Simulation summary

ordered Hf<sub>0.5</sub>Ti<sub>0.5</sub>Si (P2<sub>1</sub>/m), arsenic on the silicon site (next to 4 Hf, 2 Si and 3 Ti), 1 in 16 by DFT (PBEsol) (remark: doubtful: it includes the strain energy of another functional's geometry) -> substitution energy E<sub>sub</sub> 0.53 eV
In2GaAlAs2P2 (P1), Zn substituting for In (site 1 of 4), 1 in 8 by DFT (PBE) (remark: doubtful: it includes the strain energy of another functional's geometry) -> substitution energy E<sub>sub</sub> 0.30 eV
Pt3GeSi (Cmcm), Sn substituting for Ge, 1 in 6 by PET-OMat-S (machine-learned potential) -> substitution energy E<sub>sub</sub> 0.21 eV
CuAu-I ordered In<sub>0.5</sub>Ga<sub>0.5</sub>As (P-4m2), zinc on the gallium site, 1 in 8 by SevenNet-l3i5+D3(BJ) (machine-learned potential) -> substitution energy E<sub>sub</sub> 0.19 eV
ilmenite-type MgSnO<sub>3</sub>, sodium on the magnesium site, 1 in 8 by DFT (PBEsol) -> substitution energy E<sub>sub</sub> 4.66 eV
Ta6AlSiC4 (P-6m2), As substituting for Si, 1 in 4 by PET-OMAD-S (machine-learned potential) -> substitution energy E<sub>sub</sub> 0.25 eV
InI (Cmcm), sulfur on the iodine site, 1 in 12 by MACE-MPA-0 (machine-learned potential) (remark: doubtful: it includes the strain energy of another functional's geometry) -> substitution energy E<sub>sub</sub> 1.11 eV
Hf<sub>3</sub>CN<sub>2</sub> (C2/c), fluorine on the nitrogen site (site 1 of 2), 1 in 12 by r2SCAN meta-GGA (remark: doubtful) -> substitution energy E<sub>sub</sub> 0.63 eV